## single W adatom on Cu(111) with 0.25 ML Ag substituted into the top layer
RPBE results
remark: the same calculation in r2SCAN+rVV10 missed its lab check on metal adatoms; the added element's arrangement is assumed
Eb of the adatom relative to the free atom (negative = bound): -2.826 eV

## a single Mn adatom on Ru(0001) under 3% of biaxial tension
r2SCAN+rVV10 results
remark: this method missed its lab check on metal adatoms; the program warned about an electronic state
Eb of the adatom relative to the free atom (negative = bound): -3.772 eV